Calculated properties

Task: estimate the PET-OMAD-S (machine-learned potential) result for ordered Sc0.5Ga0.5N (#227).
Answer: E_f -1.11 eV atom⁻¹

Task: estimate the PBE result for YCr2Ge (#40).
Answer: E_f -0.06 eV atom⁻¹

Task: estimate the PBE result for VNb2TaO8 (#10).
Answer: E_f -2.55 eV atom⁻¹

Task: estimate the PBEsol result for alpha-cristobalite silica (#92).
Answer: E_f -2.88 eV atom⁻¹
Experimentally, it has a formation enthalpy of -906 kJ/mol (α-cristobalite, 298 K).

Q: What does LDA give for Ag3Cu3Sn2 (#6)?
A: The E_f is 0.03 eV atom⁻¹.

Task: estimate the PBE result for ordered Ba0.5Sr0.5ZrO3 (#225) (remark: doubtful: it includes the strain energy of another functional's geometry).
Answer: E_f -3.23 eV atom⁻¹

Q: What does PBE give for GeCu2O4 (#121)?
A: The E_f is -0.89 eV atom⁻¹.

Task: estimate the PET-OMAD-S (machine-learned potential) result for YSc2AlN4 (#8).
Answer: E_f -1.73 eV atom⁻¹